formula	system	functional	remark	result
amorphous SiO2 containing one OH for every six silicon atoms (simulated as Si36O75H6)	one He atom, at one cell's bottleneck, in a ring of 7 Si and 7 O atoms, centred 2.19 Å from the nearest atom of the undisturbed glass, closest contact He to O 2.42 Å, at the transition state	r²SCAN+rVV10	the glass is a bond-switching model	Bader effective charge of helium -0.02 e; largest shift in position of a host atom 0.25 angstrom; strain energy of the glass network 0.05 eV
an isolated pair of neutral F and Pb atoms	lowest electronic state found, the interaction energy over the bare nuclei's repulsion	scalar-relativistic r²SCAN	not checked against measurements; lacks spin-orbit coupling, which matters here	Coulomb screening function at an internuclear distance of 0.9 Å 0.0121; Coulomb screening function at an internuclear distance of 1 Å 0.00843; Coulomb screening function at an internuclear distance of 1.1 Å 0.00576; Coulomb screening function at an internuclear distance of 1.2 Å 0.00369; Coulomb screening function at an internuclear distance of 1.3 Å 0.00219; Coulomb screening function at an internuclear distance of 1.4 Å 0.00114